Calculated properties

[PET-MAD-S 1.6 (machine-learned potential)] Sr2Cu [I4/mcm] (remark: without LO-TO splitting): highest optical phonon frequency at Γ = 125 cm^-1
[PET-OMat-S+D3(BJ) (machine-learned potential)] Bi3SbSe2Te4 [R3m], +1.5% uniaxial strain along [1-100], other dimensions held (remark: without LO-TO splitting): highest optical phonon frequency at Γ = 165 cm^-1